Computed values

According to DFT-r2SCAN, SrAgGa2Al (space group I-4m2, No. 119) has an Im ε_inter at ħω = 3 eV of 13 and an Im ε_inter at ħω = 5 eV of 5.2.